* Li₅AgI₆ [P31m]: PBEsol average electron effective mass 0.33 mₑ
* AcCuTeO₆(112̄0) surface [P312], thickness t = 5.2 Å: PBEsol ionization energy 6.51 eV